First-principles data

formula & symmetry & system & method & remark & result \\
\hline
monoclinic intermetallic Co$_{2}$NiPt$_{3}$Cu$_{8}$ & C2, #5 & - & PBEsol & - & density of states N(E) averaged over approximately E$_{F}$ ± 0.4 eV 0.841 states/eV per atom; near-E$_{F}$ spin polarization -51.35 %; largest single-site spin moment (m$_{max}$) 1.765 μB; CoPt$_{2}$Cu$_{4}$–CoNi$_{2}$Cu$_{4}$ mixing energy (Immm endmembers as reference) 3.552 meV/atom \\
Nb2Cr3Si & P63/mmc & neutral Nb vacancy, 36-atom cell & PBEsol & - & density of states N(E) averaged over approximately E$_{F}$ ± 0.4 eV 0.714 states/eV per atom \\
NbWMoS6 & P3m1 & neutral S interstitial, 36-atom cell & rVV10 & doubtful: the cell, or its vacuum, may be too small for this result & density of states N(E) averaged over approximately E$_{F}$ ± 0.4 eV 0.328 states/eV per atom \\
tetragonal intermetallic SrCuGa$_{2}$Al & I$\bar{4}$m2, #119 & Si substituting for Ga (Si$_\text{Ga}$), on 1 of 10 sublattice sites & HSE06 & - & density of states N(E) averaged over approximately E$_{F}$ ± 0.4 eV 0.280 states/eV per atom \\